Crystal & Case & Functional & Remark & Infrared band strength per cell for out-of-plane polarisation [km/mol] \\
\hline
OH-terminated Si(111) (one OH per surface Si atom) & band of the O-H stretch of OH bonded to Si (9 modes per cell), 1.2 nm² surface cell & rev-vdW-DF2 & not checked against measurements; an idealized termination & 120 \\